Crystal; Space group; Functional; Permittivity at 633 nm (ε1); Permittivity at 633 nm (ε2)
Hf4Ir2Cu3; #164; r2SCAN; -4.0; 18